Computed values

FeIr4Zn2Sn (space group #123) by DFT (PBEsol) -> unit cell dimension a 4.311 Å, unit cell dimension c 6.107 Å, crystal density 15.72 g/cm^3, nearest-neighbor distance averaged over all atoms 2.624 Å
Co3Ni3GeSi5 (space group #25), -0.5% biaxial strain in the (001) plane by DFT (PBEsol) -> unit cell dimension a 2.849 Å, b 3.331 Å, unit cell dimension c 14.24 Å, crystal density 6.953 g/cm^3, nearest-neighbor distance averaged over all atoms 2.332 Å, minimum first-shell distance around Ge 2.344 Å
Ru3Co2Al5 (space group R-3m), at 6 GPa by DFT (r2SCAN) -> unit cell dimension a 4.100 Å, unit cell dimension c 25.14 Å, crystal density 7.567 g/cm^3, nearest-neighbor distance averaged over all atoms 2.489 Å, minimum first-shell distance around Co 2.484 Å, largest Co–ligand distance in the first coordination shell 2.538 Å
PrFeSiGe (space group #38), -3% uniaxial strain along [001] by DFT (PBEsol) -> unit cell dimension a 4.079 Å, b 4.052 Å, unit cell dimension c 16.27 Å, crystal density 7.348 g/cm^3, nearest-neighbor distance averaged over all atoms 2.485 Å, minimum first-shell distance around Fe 2.260 Å
UCuSn (space group #194), +3% biaxial strain in the (0001) plane by DFT (PBEsol) -> unit cell dimension a 4.989 Å, unit cell dimension c 5.493 Å, crystal density 11.79 g/cm^3, nearest-neighbor distance averaged over all atoms 2.747 Å, minimum first-shell distance around Cu 2.747 Å, largest Cu–ligand distance in the first coordination shell 3.191 Å
Ta2N (space group P-31m), +2.4% uniaxial strain along [1-100] by DFT (r2SCAN) -> unit cell dimension a 5.377 Å, unit cell dimension c 4.901 Å, crystal density 15.50 g/cm^3, nearest-neighbor distance averaged over all atoms 2.139 Å, minimum first-shell distance around Ta 2.120 Å, largest Ta–ligand distance in the first coordination shell 2.185 Å; vs measured: unstrained Ta2N (phase not stated): density 15.42 g/cm³ (300 K); unstrained Ta2N (trigonal, P-31m): a = 5.255, c = 4.919 Å
C15 NbCo2 by DFT (r2SCAN) -> unit cell dimension a 6.674 Å, crystal density 9.418 g/cm^3, nearest-neighbor distance averaged over all atoms 2.495 Å; vs measured: a = 6.769 Å (C15, powder, XRD Rietveld)
CoCuO4 (space group #109), at 4 GPa by DFT (PBEsol) -> unit cell dimension a 6.027 Å, unit cell dimension c 5.821 Å, crystal density 5.859 g/cm^3, nearest-neighbor distance averaged over all atoms 1.826 Å, minimum first-shell distance around Cu 1.855 Å, largest Cu–ligand distance in the first coordination shell 1.936 Å